When L12 Pt3Zn in Pm-3m is calculated with CHGNet 0.3.0 (machine-learned potential), the Hill-averaged shear modulus G_H is 28.75 GPa, the modulus of elasticity (Hill average) is 82.47 GPa, the elastic tensor component C11 is 237.0 GPa, the elastic tensor component C12 is 194.5 GPa, the elastic tensor component C44 is 35.20 GPa and the Poisson's ratio (Hill) is 0.434.
When Pb2ZrSnO6 in P4/mmm, no. 123 is calculated with MACE-MPA-0 (machine-learned potential) (remark: without LO-TO splitting), the highest phonon wavenumber at q = 0 (without LO–TO splitting) is 710 cm-1.
When a sheet of TaSnSe4 (-1.5% uniaxial strain along a shortest lattice vector) is calculated with DFT (PBEsol), the N(E) within ~0.2 eV of E_F is 0.404 states/eV per atom, the total energy per atom referenced to zero strain is 1.788 meV per atom and the 2D uniaxial stress σ (positive in tension) is -0.763 N/m.
We ran DFT (PBEsol) on HfSnO4 in Cmmm (-2.25% biaxial strain in the (001) plane) (remark: without LO-TO splitting) and found that its highest phonon wavenumber at q = 0 (without LO–TO splitting) is 802 cm-1.
When a sheet of WReTe4 is calculated with DFT (PBEsol), the mean nearest-neighbour (NN) spacing is 2.686 Å, the out-of-plane distance between the outermost atoms is 4.047 Å, the cell parameter a is 3.358 Å, the b is 6.200 Å and the average distance from the Re site to its 6 nearest neighbors is 2.702 Å.
When PbSnO2 in P4mm is calculated with DFT-LDA, the atomic volume is 18 Å^3/atom.
We ran HSEsol on Mo2SSeTe2 in P3m1, no. 156 (remark: doubtful) and found that its calculated direct band gap is 0.577 eV.
We ran DFT (PBEsol) on ε-Ti2N in P42/mnm (+3% uniaxial strain along [100]) and found that its N(E) within ~0.2 eV of E_F is 0.498 states/eV per atom.
We ran WC on Sn2ScTaO6 in Fm-3m, no. 225 and found that its reciprocal of the direction-averaged inverse hole effective mass is 0.374 m_e.
We ran MACE-MPA-0+D3(BJ) (machine-learned potential) on In2GaAlO6 in P-6m2, no. 187 (-1.6% uniaxial strain along [0001]) and found that its atomic volume is 11 Å^3/atom.
We ran PBE+D3(BJ) on MgCdZn4O6 in Cm, no. 8 (-2.4% uniaxial strain along [010], other dimensions held) and found that its calculated direct band gap is 0.728 eV.
When MgGeN2 in R3m (+1.6% biaxial strain in the (0001) plane) is calculated with DFT (PBEsol), the lowest ω_opt(Γ) (< 0 if imaginary) is 156.2 cm-1.
We ran DFT-LDA on Mn6GeSi in P4/mmm, no. 123 (on the lattice of Ru6GeSi) and found that its magnetization M is 1.6 μ_B/atom.
When HfVS4 in I-4m2 (at 5 GPa) is calculated with WC, the magnetization M is 0.1 μ_B/atom.
When a sheet of molybdenum ditelluride is calculated with DFT (PBEsol), the electron affinity χ is 3.7 eV.
When Co2GaSn in P4/mmm, no. 123 (at 9 GPa) is calculated with DFT-LDA, the average v_F is 4.326 10⁵ m/s and the largest atomic spin magnetic moment is 0.684 μB.
We ran SevenNet-0 (machine-learned potential) on LiCuF2 in P4/mmm, no. 123 (remark: doubtful: it relaxed to a cell whose proportions differ from the given one's by over 8%; without LO-TO splitting) and found that its highest phonon wavenumber at q = 0 (without LO–TO splitting) is 285 cm-1.
We ran DFT (PBEsol) on Fe5Co2Pd2Ni in Amm2, no. 38 (-1% uniaxial strain along [100]) and found that its atomic volume is 12 Å^3/atom.
When CaCdZn6S8 in P-42m is calculated with DFT (PBE), the elastic tensor component C13 is 51.81 GPa, the elastic tensor component C33 is 81.04 GPa, the elastic tensor component C44 is 26.36 GPa, the Poisson's ratio (Hill) is 0.344, the longitudinal acoustic velocity (polycrystalline average) is 4.904 km/s and the shear sound speed (polycrystalline) is 2.389 km/s.
We ran PBE+D3(BJ) on NbS2 in P-3m1 (on the lattice of PtS2) and found that its elastic tensor component C13 is 107.1 GPa, its elastic tensor component C33 is 180.9 GPa and its elastic tensor component C44 is 85.38 GPa.
We ran MACE-MPA-0 (machine-learned potential) on Li6FeCl8 in Fm-3m, no. 225 and found that its atomic volume is 19 Å^3/atom.
We ran PET-OMat-S+D3(BJ) (machine-learned potential) on Ga4TeSeS2 in P3m1, no. 156 (remark: without LO-TO splitting) and found that its highest phonon wavenumber at q = 0 (without LO–TO splitting) is 324 cm-1.
We ran DFT (PBE) on HfSiC2 in R3m (+1% uniaxial strain along [1-100]) (remark: doubtful) and found that its reciprocal of the direction-averaged inverse hole effective mass is 1.100 m_e.
When Ag3TaSb2O9 in P-3m1 is calculated with DFT (PBE), the atomic volume is 13 Å^3/atom.